Computed values

We ran r2SCAN+rVV10 on kagome CsTi3Bi5 and found that its volume is 30 Å³ per atom.
We ran r²SCAN on the YNi3B2 (11-22) surface in P6/mmm (ISPIN = 1) and found that its work function is 3.6 eV.
When orthorhombic BaZn2As2 is calculated with r²SCAN, the energy of formation is -0.8 eV per atom.
When the point defect V_Te^× in Ca7Cd4As4Te5 in R-3m (under tellurium-rich conditions) is calculated with r2SCAN+rVV10, the defect formation energy is 4.5 eV.
We ran r²SCAN on the RbTaTeO6 (011) surface in Imma and found that its surface energy is 0.9 J/m².
When the ordered InAs0.25P0.75 (102) surface in I-42m is calculated with r²SCAN, the ionization potential is 5.3 eV.
We ran r²SCAN on RhPdCu2ZnAl3 in P4/nmm and found that its density is 7.59 g/cm³, its energy above competing phases is 47 meV/atom, its cohesive energy is 4.29 eV/atom and its states at Fermi level is 0.29 per eV per atom.
When the (170) surface of LaIr2InN in Cmcm is calculated with r²SCAN, the work function is 3.3 eV.
When Ca9In10Ge12O48 in F222 is calculated with r²SCAN, the net moment is 0.0 μB per atom.
We ran r²SCAN on Nb3C2O2 in R-3m and found that its bulk modulus is 108 GPa.
When the Ni2Zn3Si (111) surface in Fd-3m (slab: large) is calculated with r²SCAN, the adsorption energy of H by r2SCAN is -0.62 eV, the adsorption energy of S by r2SCAN is -2.18 eV and the adsorption energy of H less that of S by r2SCAN is 1.55 eV.
We ran PBEsol on Th2RhCu2 in Cmcm and found that its density is 11.27 g/cm³, its energy above competing phases is 28 meV/atom and its states at Fermi level is 0.70 per eV per atom.